Computed values

Compound  Case  Method  Remark  Result
unsupported (101) nanosheet comprising 4 cationic layers of orthorhombic Pca21-ZrO2  polar axis c, with 1 × (OH⁻ added on the positive face and H⁺ added on the negative face) per 37 Å² cell  r2SCAN+rVV10  not checked against measurements  avg. bond length (cation layer no. 1 from the +P surface) 2.085 Å; avg. bond length (cation layer no. 2 from the +P surface) 2.174 Å; avg. bond length (cation layer no. 3 from the +P surface) 2.156 Å; avg. bond length (cation layer no. 4 from the +P surface) 2.081 Å
free-standing (-101) slab of monoclinic (P21/c) HfO2 with 8 cation layers  with 1 HF taken up on each face per 35 Å² cell  r2SCAN+rVV10  not checked against measurements  average bond length d_avg in cation layer 1 from the surface (mean of both sides of the slab) 2.075 Å; average bond length d_avg in cation layer 2 from the surface (mean of both sides of the slab) 2.125 Å; average bond length d_avg in cation layer 3 from the surface (mean of both sides of the slab) 2.126 Å; average bond length d_avg in cation layer 4 from the surface (mean of both sides of the slab) 2.125 Å
unsupported 8-cation-layer Hf0.5Zr0.5O2 (112) slab cleaved from the tetragonal P42/nmc phase  indexed on a 3.6 × 3.6 × 5.2 Å cell, Hf and Zr in alternate planes, with 3 H2O taken up on each face per 37 Å² cell  r2SCAN+rVV10  not checked against measurements; it may have no barrier to the lower form; only metastable  average bond length d_avg in cation layer 1 from the surface (mean of both sides of the slab) 2.087 Å; average bond length d_avg in cation layer 2 from the surface (mean of both sides of the slab) 2.126 Å; average bond length d_avg in cation layer 3 from the surface (mean of both sides of the slab) 2.132 Å; average bond length d_avg in cation layer 4 from the surface (mean of both sides of the slab) 2.135 Å